Simulation summary

## CdIn₂GeN₄ [Pmn2₁]
a fit to the RPA's screening (on r2SCAN's bands) results
range-separation parameter of the model dielectric function: 1.34 Å⁻¹

## NaMgAl₁₃Te₂₀ [P1]
a fit to the RPA's screening (on r2SCAN's bands) results
range-separation parameter of the model dielectric function: 1.13 Å⁻¹

## RaWS₄ [P4/nbm]
a fit to the RPA's screening (on r2SCAN's bands) results
range-separation parameter of the model dielectric function: 1.18 Å⁻¹

## ordered In₀.₂₅Ga₀.₂₅Al₀.₅Sb [I4̄2m]
a fit to the RPA's screening (on r2SCAN's bands) results
range-separation parameter of the model dielectric function: 1.14 Å⁻¹

## Zn₂SiS₄ [I4̄]
a fit to the RPA's screening (on r2SCAN's bands) results
range-separation parameter of the model dielectric function: 1.29 Å⁻¹

## MgS2O7 [Pa-3]
a fit to the RPA's screening (on r2SCAN's bands) results
range-separation parameter of the model dielectric function: 1.35 Å⁻¹

## BaAg₂SiS₄ [I4̄2m]
a fit to the RPA's screening (on r2SCAN's bands) results
range-separation parameter of the model dielectric function: 1.29 Å⁻¹

## ordered W₀.₅Mo₀.₅O₃ [Pmn2₁]
a fit to the RPA's screening (on r2SCAN's bands) results
range-separation parameter of the model dielectric function: 1.37 Å⁻¹

## La₃Bi₅O₈I₄Cl₄ [Cmm2]
a fit to the RPA's screening (on r2SCAN's bands) results
range-separation parameter of the model dielectric function: 1.28 Å⁻¹

## Ca₃CdZnAs₂Se₂ [R3m]
a fit to the RPA's screening (on r2SCAN's bands) results
range-separation parameter of the model dielectric function: 1.22 Å⁻¹

## stillwellite-type BaBAsO₅
a fit to the RPA's screening (on r2SCAN's bands) results
range-separation parameter of the model dielectric function: 1.39 Å⁻¹

## cristobalite-like germanium diselenide [I4̄2d]
a fit to the RPA's screening (on r2SCAN's bands) results
range-separation parameter of the model dielectric function: 1.18 Å⁻¹

## ordered KBaZr₀.₅Ti₀.₅TaO₆ [R3̄m]
a fit to the RPA's screening (on r2SCAN's bands) results
range-separation parameter of the model dielectric function: 1.40 Å⁻¹

## KSn₂I₄Br [I4/mcm]
a fit to the RPA's screening (on r2SCAN's bands) results
range-separation parameter of the model dielectric function: 1.14 Å⁻¹

## ordered Mg₀.₂₅Hg₀.₅Cd₀.₂₅Ge₀.₅Si₀.₅P₂ [P4̄]
a fit to the RPA's screening (on r2SCAN's bands) results
range-separation parameter of the model dielectric function: 1.23 Å⁻¹

## SiNF [P3̄m1]
a fit to the RPA's screening (on r2SCAN's bands) results
range-separation parameter of the model dielectric function: 1.39 Å⁻¹

## Sr₃PbSe₃S [Pm3̄m]
a fit to the RPA's screening (on r2SCAN's bands) results
range-separation parameter of the model dielectric function: 1.18 Å⁻¹

## chalcopyrite Ga₀.₅Al₀.₅As [I4̄2d]
a fit to the RPA's screening (on r2SCAN's bands) results
range-separation parameter of the model dielectric function: 1.18 Å⁻¹

## Cs6TlPb5Br18 [P-1]
a fit to the RPA's screening (on r2SCAN's bands) results
range-separation parameter of the model dielectric function: 1.07 Å⁻¹

## Si₂P₂H₇ [P1̄]
a fit to the RPA's screening (on r2SCAN's bands) results
range-separation parameter of the model dielectric function: 1.13 Å⁻¹

## Ca₅Mg₄N₆ [C2/m]
a fit to the RPA's screening (on r2SCAN's bands) results
range-separation parameter of the model dielectric function: 1.32 Å⁻¹

## ZnGeN2 [I-42d]
a fit to the RPA's screening (on r2SCAN's bands) results
range-separation parameter of the model dielectric function: 1.43 Å⁻¹

## Hg3ZnF4 [P21/c]
a fit to the RPA's screening (on r2SCAN's bands) results
range-separation parameter of the model dielectric function: 1.27 Å⁻¹

## K₂PdTe₂ [Immm]
a fit to the RPA's screening (on r2SCAN's bands) results
range-separation parameter of the model dielectric function: 1.14 Å⁻¹

## AgCd₂AlS₄ [I4̄2m]
a fit to the RPA's screening (on r2SCAN's bands) results
range-separation parameter of the model dielectric function: 1.25 Å⁻¹

## ordered Cd₀.₅Zn₀.₅GeN₂ [I4̄]
a fit to the RPA's screening (on r2SCAN's bands) results
range-separation parameter of the model dielectric function: 1.41 Å⁻¹

## SrHfN₂ [Pna2₁]
a fit to the RPA's screening (on r2SCAN's bands) results
range-separation parameter of the model dielectric function: 1.32 Å⁻¹

## wurtzite zinc telluride [P6₃mc]
a fit to the RPA's screening (on r2SCAN's bands) results
range-separation parameter of the model dielectric function: 1.18 Å⁻¹

## aluminum orthoborate (AlBO₃) [C2/c]
a fit to the RPA's screening (on r2SCAN's bands) results
range-separation parameter of the model dielectric function: 1.58 Å⁻¹

## Ca₃Cd₂As₂Se₂ [R3̄m]
a fit to the RPA's screening (on r2SCAN's bands) results
range-separation parameter of the model dielectric function: 1.22 Å⁻¹

## cesium nitrite (CsNO₂) [P3₁21]
a fit to the RPA's screening (on r2SCAN's bands) results
range-separation parameter of the model dielectric function: 1.33 Å⁻¹

## BeGeN₂ [Pmc2₁]
a fit to the RPA's screening (on r2SCAN's bands) results
range-separation parameter of the model dielectric function: 1.47 Å⁻¹